Within r²SCAN, the amorphous B$_{2}$Ca$_{2}$O$_{5}$/4H-SiC insulator-semiconductor interface (remark: a learned potential made the glass) is found to have a dielectric film density of 2.372 g/cm³ and an ε$_{∞}$ of the gate dielectric of 2.517.

the C2/m Gd$_{3}$BiO$_{3}$(100)/Ibam SiS$_{2}$(010) heterojunction was studied in r²SCAN+rVV10 with HSE06 band edges (remark: 4f levels left out), where its valence band lineup (Gd$_{3}$BiO$_{3}$ measured from SiS$_{2}$) equals 3.71 eV and its conduction band lineup (Gd$_{3}$BiO$_{3}$ measured from SiS$_{2}$) equals 0.46 eV.

P2$_{1}$3 PtAl(110) on C2/m BiSe$_{2}$(100) was studied in r²SCAN+rVV10 (remark: this method failed a lab check: work of separation), where its work of separation W$_{sep}$ equals 1.71 J/m².

Within r²SCAN+rVV10 with HSE06 band edges, the Pnma YScO$_{3}$(110)/P4$_{2}$/m La$_{2}$Pd$_{2}$O$_{5}$(110) heterojunction is found to have a valence band lineup (YScO$_{3}$ measured from La$_{2}$Pd$_{2}$O$_{5}$) of -2.37 eV and a conduction band lineup (YScO$_{3}$ measured from La$_{2}$Pd$_{2}$O$_{5}$) of 1.08 eV.